{"compound": "Ta3AlC2 MAX phase", "method": "rSCAN", "remark": "doubtful: it includes the strain energy of another functional's geometry", "enthalpy of formation [eV per atom]": -0.69}
{"compound": "tetragonal Cu2CdSnO4", "space_group": "P4mm", "method": "vdW-DF-C09", "near-Fermi-level density of states (DOS, window half-width ≈ 0.2 eV) [states/eV per atom]": 0.335, "maximum site-projected spin moment [Bohr magnetons]": 0.001}
{"compound": "monoclinic RbMg4ScAs4", "space_group": "P2/m", "system": "biaxial ε∥ = +2%, (001) plane", "method": "PET-OMat-S (machine-learned potential)", "strain energy [meV atom⁻¹]": 5.449, "mean biaxial stress (tension positive) [GPa]": 1.742}
{"compound": "RbOH", "space_group": "Cmcm", "system": "+2% biaxial strain in the (001) plane, other dimensions held", "method": "PBE", "remark": "without LO-TO splitting", "highest-frequency Γ mode without LO–TO splitting [cm^-1]": 3704}
{"compound": "monoclinic CaVAsO6", "space_group": "Cm", "system": "biaxial ε∥ = -1%, (001) plane", "method": "r2SCAN", "remark": "doubtful", "electron effective mass m* [m_e]": 4.43}
{"compound": "cubic Ca3ZnO4", "space_group": "Pm-3m", "method": "PBEsol", "GH [GPa]": 79.59, "Hill-averaged Young's modulus [GPa]": 197.0, "second-order elastic constant C11 [GPa]": 239.5, "second-order elastic constant C12 [GPa]": 67.68, "second-order elastic constant C44 [GPa]": 75.63}
{"compound": "MgZnO2", "space_group": "R3m", "system": "+1.2% biaxial strain in the (0001) plane", "method": "PBEsol", "static k value": 8.0}
{"compound": "cubic Ti4C3N", "space_group": "Pm-3m", "method": "PBEsol", "volume [Å^3/atom]": 9.7}
{"compound": "GeTi3O8", "space_group": "P-4m2", "method": "SCAN", "theoretical energy band gap [eV]": 2.47}
{"compound": "cubic SrSnO3", "space_group": "Pm-3m", "system": "at 5 GPa", "method": "PBE", "remark": "doubtful", "minimum optical phonon frequency ω_min at the Γ point (imaginary modes negative) [cm^-1]": 73.91}
{"compound": "CeB3C3", "space_group": "R3m", "method": "r2SCAN", "magnetic moment per atom [Bohr magnetons per atom]": 0.11}
{"compound": "rhombohedral Mg3GaAlO6", "space_group": "R3m", "system": "+0.5% [0001] uniaxial strain", "method": "r2SCAN", "electron effective mass m* [m_e]": 0.37}
{"compound": "hexagonal Ir11Ni", "space_group": "P-6m2", "system": "uniaxial ε_[1-100] = +2.4%, ε⊥ = 0", "method": "PBE", "near-Fermi-level density of states (DOS, window half-width ≈ 0.4 eV) [states/eV per atom]": 1.364, "longitudinal stress in uniaxial tension (+) or compression (−) [GPa]": 12.57}
{"compound": "monoclinic BiSbNb2Cl16", "space_group": "C2", "system": "+1% [010] uniaxial strain", "method": "PBE+D3(BJ)", "a-axis length [Å]": 12.41, "cell parameter along the b axis [Å]": 15.19, "c lattice constant [Å]": 7.338, "mass per unit volume [g/cm3]": 3.127, "mean distance to the closest neighbouring atom [Å]": 2.385, "shortest Sb–X distance (X in the first shell) [Å]": 2.378}
{"compound": "rhombohedral Zr3Si3N8", "space_group": "R3", "method": "HSE06@PBE", "theoretical energy band gap [eV]": 3.81}
{"compound": "Ca2TiGeN4", "space_group": "I-4", "system": "-2% biaxial strain in the (001) plane", "method": "PBE", "electron effective mass m* [m_e]": 0.86}